Computed values

CHF3 adsorbed on hydroxylated wurtzite ZnO(10-10), with 3.0 terminal OH, 3.0 bridging OH and 3.0 H2O per nm², coverage 0.75 per nm², intact by r2SCAN+rVV10 -> shortest nonbonded distance from adsorbate F to surface Zn 3.08 Å, largest change in C-F bond length on adsorption 0.008 Å, largest change in C-H bond length on adsorption -0.002 Å